Relaxed structures from a DFT study of cleavage through a sheet of Ni on Ti sites in the (100) plane of TiN (Fm-3m); 2.79 Ni per nm² or 1 per 4 primitive cells of the plane, neutral cell, cut between atomic planes 2.12 Å apart, with Ti and N outermost on both sides

They can include metastable forms, forms that only their symmetry keeps from distorting, and reference structures, such as a clean host or a free molecule. Many lattices were held, and may come from another functional. Learned potentials proposed many of the starting structures, and made any amorphous part.

A slab (24 N, 1 Ni and 23 Ti atoms), relaxed in r2SCAN with the first 16 atoms held:
48
Lattice="5.9841 0 0 0 5.9841 0 0 0 23.1" pbc="T T F"
Ti 0.001 0 10.481
Ti 2.993 0 10.481
N 1.497 1.496 10.481
N 4.489 1.496 10.481
Ti 0.001 2.992 10.481
Ti 2.993 2.992 10.481
N 1.497 4.488 10.481
N 4.489 4.488 10.481
N 0.001 0 12.597
N 2.993 0 12.597
Ti 1.497 1.496 12.597
Ti 4.489 1.496 12.597
N 0.001 2.992 12.597
N 2.993 2.992 12.597
Ti 1.497 4.488 12.597
Ti 4.489 4.488 12.597
N 1.497 1.496 6.215
N 4.489 1.496 6.189
N 1.497 4.488 6.189
N 4.489 4.488 6.219
Ti 0.002 0.001 6.368
Ti 2.992 0.001 6.368
Ti 0.002 2.991 6.368
Ti 2.992 2.991 6.368
N 0.001 0 8.355
N 2.993 0 8.355
Ti 1.497 1.496 8.404
Ti 4.489 1.496 8.356
N 0.001 2.992 8.355
N 2.993 2.992 8.355
Ti 1.497 4.488 8.356
Ti 4.489 4.488 8.406
N 4.489 4.488 14.65
N 1.497 1.496 14.743
N 4.489 1.496 14.735
Ti 3.028 3.027 14.721
Ti 5.949 3.027 14.721
N 1.497 4.488 14.735
Ti 3.028 5.948 14.721
Ti 5.949 5.948 14.721
Ti 1.497 1.496 16.721
Ti 4.489 1.496 16.71
Ti 1.497 4.488 16.71
N 0.04 0.039 16.836
N 2.953 0.039 16.836
N 0.04 2.952 16.836
N 2.953 2.952 16.836
Ni 4.489 4.488 16.804

A slab (24 N, 1 Ni and 23 Ti atoms), relaxed in r2SCAN with the first 16 atoms held:
48
Lattice="5.9841 0 0 0 5.9841 0 0 0 23.1" pbc="T T F"
Ti 0 0 10.481
Ti 2.992 0 10.481
N 1.496 1.496 10.481
N 4.488 1.496 10.481
Ti 0 2.992 10.481
Ti 2.992 2.992 10.481
N 1.496 4.488 10.481
N 4.488 4.488 10.481
N 0 0 12.597
N 2.992 0 12.597
Ti 1.496 1.496 12.597
Ti 4.488 1.496 12.597
N 0 2.992 12.597
N 2.992 2.992 12.597
Ti 1.496 4.488 12.597
Ti 4.488 4.488 12.597
N 1.496 1.495 6.214
N 4.488 1.495 6.193
N 1.496 4.489 6.188
N 4.488 4.488 6.216
Ti 0.001 2.993 6.366
Ti 2.992 2.993 6.366
Ti 0.002 5.983 6.367
Ti 2.991 5.983 6.367
N 0 0 8.355
N 2.992 0 8.355
Ti 1.496 1.497 8.408
Ti 4.488 1.498 8.355
N -0.001 2.992 8.355
N 2.993 2.992 8.355
Ti 1.496 4.486 8.35
Ti 4.488 4.486 8.407
N 1.496 1.485 14.72
N 4.488 1.497 14.739
Ti 3.027 3.035 14.735
Ti 5.95 3.035 14.735
N 1.496 4.485 14.737
N 4.488 4.471 14.655
Ti 3.018 5.933 14.723
Ti 5.958 5.933 14.723
Ni 4.488 5 16.647
Ti 1.496 1.47 16.713
Ti 4.488 1.541 16.717
Ti 1.496 4.492 16.717
N 0.063 2.897 16.801
N 2.93 2.897 16.801
N 0.089 0.04 16.86
N 2.903 0.04 16.86

A periodic cell of the crystal with a sheet of the guest (NiTi23N24), relaxed in r2SCAN:
{"group": "P4/mmm", "cell": {"a": 5.984, "c": 12.714}, "sites": [["N", "1a", 0, 0, 0], ["N", "1c", 0.5, 0.5, 0], ["N", "2f", 0, 0.5, 0], ["N", "2g", 0, 0, 0.3347], ["N", "2h", 0.5, 0.5, 0.3292], ["N", "4i", 0, 0.5, 0.3345], ["N", "4k", 0.2451, 0.2451, 0.5], ["N", "8r", 0.2499, 0.2499, 0.167], ["Ni", "1d", 0.5, 0.5, 0.5], ["Ti", "1b", 0, 0, 0.5], ["Ti", "2e", 0, 0.5, 0.5], ["Ti", "2g", 0, 0, 0.1685], ["Ti", "2h", 0.5, 0.5, 0.1623], ["Ti", "4i", 0, 0.5, 0.1685], ["Ti", "4j", 0.25, 0.25, 0], ["Ti", "8r", 0.2522, 0.2522, 0.3351]]}

A periodic cell of the crystal with a sheet of the guest (24 N, 1 Ni and 23 Ti atoms), relaxed in r2SCAN:
48
Lattice="5.9841 0 0 0 5.9841 0 0 0 12.7279" pbc="T T T"
Ti 0.006 3.003 1.042
Ti 3.052 3.003 1.042
Ti 0.007 5.936 1.048
Ti 3.051 5.936 1.048
N 1.529 1.481 1.071
N 4.521 1.478 1.067
N 1.529 4.471 1.073
N 4.521 4.457 1.148
Ti 1.529 1.484 3.188
Ti 4.521 1.482 3.17
N 0.035 2.98 3.195
N 3.023 2.98 3.195
Ti 1.529 4.481 3.167
Ti 4.521 4.479 3.244
N 0.034 5.974 3.19
N 3.024 5.974 3.19
N 1.529 1.492 5.31
N 4.521 1.492 5.307
Ti 0.034 2.986 5.327
Ti 3.024 2.986 5.327
N 1.529 4.482 5.307
N 4.521 4.48 5.326
Ti 0.033 5.98 5.326
Ti 3.025 5.98 5.326
N 0.034 0.002 7.448
N 3.024 0.002 7.448
Ti 1.529 1.497 7.42
N 0.035 2.992 7.449
N 3.023 2.992 7.449
Ti 4.521 4.495 7.392
Ti 4.521 1.501 7.451
Ti 1.529 4.485 7.451
N 4.521 4.466 9.476
N 1.529 1.496 9.564
N 4.521 1.501 9.57
Ti 0.016 3.011 9.591
Ti 3.042 3.011 9.591
N 1.529 4.488 9.578
Ti 0.033 5.97 9.56
Ti 3.025 5.97 9.56
Ni 4.521 4.981 11.347
N 0.104 0.03 11.695
N 2.954 0.03 11.695
Ti 1.529 1.475 11.692
Ti 4.521 1.529 11.7
N 0.071 2.928 11.696
N 2.987 2.928 11.696
Ti 1.529 4.466 11.704
